DFT (r2SCAN) predicts that monoclinic Ag2 Au3 Cu1 Zn8 [No. 6] has a mean distance from Au to its 11 nearest neighbours of 2.773 Å and a mean distance from Cu to its 11 nearest neighbours of 2.670 Å.